Simulation summary

tetragonal GaTaV2 (P4/mmm) / LDA (remark: doubtful: it includes the strain energy of another functional's geometry) / formation energy per atom -0.16 eV atom⁻¹
trigonal Ag7Cu2 (P-31m) / MACE-MPA-0 (machine-learned potential) / bulk modulus 89 GPa
bismoclite (BiClO) / r2SCAN+D3(BJ) / a 3.891 Å / unit cell dimension c 7.368 Å [observed: a = 3.892, c = 7.376 Å (tetragonal, powder, XRD)]
tetragonal AlCu2Pt (P4/mmm), neutral Cu-site vacancy, 32-atom supercell / r2SCAN / DOS near EF (about ±0.4 eV) 0.345 states/eV per atom
monoclinic GeS7Sb4 (P2_1/m), P atom occupying a S lattice site (site 6 of 7), 1 out of 28 / HSE06 (remark: doubtful: it includes the strain energy of another functional's geometry) / ΔE_sub 1.77 eV
orthorhombic InSbTe3 (Pnma), ultrathin sheet, 1L / LDA / ionization potential 5.07 eV
trigonal CdCl6CsV (P312), neutral native Cl interstitial, 27-atom supercell / HSE06 / calculated E_LUMO − E_HOMO 1.683 eV / total magnetic moment per cell 5 μ_B / largest local spin magnetic moment μ_spin 1.813 μ_B
Mg2CdZn2Se5 (I-4m2), (100) surface, 6.2 Å film / r2SCAN+D4 / ionization potential 5.79 eV
Ni2AlP (P21/c), (010) surface, 5.4 Å film / HISS (remark: doubtful: it includes the strain energy of another functional's geometry) / E_surf 1.59 J/m^2
monoclinic Pd5Ti2 (C2/c) / PBEsol / wavenumber of the lowest-lying optical phonon at the Brillouin zone centre (negative if imaginary) 80.12 1/cm
tetragonal HfTi2Zn3(101) surface (P4/mmm), 12.0 Å thick / r2SCAN / E_surf 2.13 J/m^2
BaSrHgSn (F-43m), Bi substituting for Sn, 1 in 8 / MACE-MPA-0 (machine-learned potential) / ΔE_sub -0.45 eV
rhombohedral HfN8Ti5Zr2 (R3m), C atom occupying a N lattice site (site 3 of 8), doped with 4.17% carbon / PBEsol / DOS near EF (about ±0.4 eV) 0.376 states/eV per atom
monoclinic BiBrCaS2 (C2/m) / HSE12 / calculated direct band gap 3.152 eV
rhombohedral Hf2Sc2Zr (R-3m) / HSE06 / DOS near EF (about ±0.4 eV) 1.119 states/eV per atom
orthorhombic HfMn2O8W(010) surface (Cmmm), 7.0 Å thick / r2SCAN+rVV10 (remark: not the ground state) / largest local spin magnetic moment μ_spin 3.436 μ_B
monoclinic AgCu2Li10Zn (C2) / vdW-DF-C09 / DOS near EF (about ±0.4 eV) 0.357 states/eV per atom / ΔH_mix relative to Li5AgCu (Imm2) and Li5ZnCu (Imm2) -4.670 meV atom⁻¹
tetragonal MoSbTi2(110) surface (P4/mmm), 4.8 Å thick / optB88-vdW / work function φ 4.58 eV
cubic CoV(110) surface (Pm-3m), 8.1 Å thick / optB88-vdW / DOS near EF (about ±0.2 eV) 1.216 states/eV per atom / spin polarisation of the electronic states near the Fermi level 36.53 % / largest local spin magnetic moment μ_spin 1.113 μ_B
monoclinic As2BaCu2O2Sr3 (Pm) / HSE06 / formation energy per atom -1.52 eV atom⁻¹
orthorhombic MoSTe (Pmmn), ultrathin sheet, layer count 2 / HSE06+D3 / cleavage energy Ecl 0.35 J/m^2
cubic AsBi3Ga4 (P-43m) / r2SCAN / a 6.181 Å
tetragonal CoIrMo2 (P4/mmm), Ni atom occupying a Co lattice site, 1 out of 8 / HSE06 / ΔE_sub -0.64 eV
tetragonal Mg3RuSc4(110) surface (P4/mmm), 11.4 Å thick / PBEsol (remark: doubtful) / DOS near EF (about ±0.2 eV) 1.175 states/eV per atom
hexagonal MoN3Ta2(11-20) surface (P-6m2), 5.8 Å thick / HSE06 / DOS near EF (about ±0.2 eV) 0.437 states/eV per atom
Fr2PtH2 (I4/mmm), Pd substituting for Pt, 1 in 5 / HSE06 (remark: doubtful: it includes the strain energy of another functional's geometry) / ΔE_sub 0.19 eV
tetragonal AgGe2Hf(100) surface (P4/nmm), 7.7 Å thick / HSE06 / work function φ 4.55 eV
trigonal CaPt8Y3 (P3m1), neutral Y antisite on the Pt site (site 4 of 4), 36-atom supercell / vdW-DF-cx / DOS near EF (about ±0.4 eV) 0.584 states/eV per atom
wurtzite-stannite CdCu2S4Si, Te atom occupying a S lattice site (site 2 of 3), 1 out of 16 / r2SCAN / ΔE_sub 1.37 eV
tetragonal Cs2F5Mn (P4/mmm), Cd atom occupying a Mn lattice site, 1 out of 4 / PBEsol+U (remark: not the ground state) / total magnetic moment per cell 11 μ_B / largest local spin magnetic moment μ_spin 3.414 μ_B
hexagonal CoNiRu2(11-20) surface (P-6m2), 6.5 Å thick / r2SCAN (remark: doubtful: it includes the strain energy of another functional's geometry) / E_surf 2.73 J/m^2
cubic GeNi2S4 (Fd-3m) / HSE06 / V/N 16.5 A^3/atom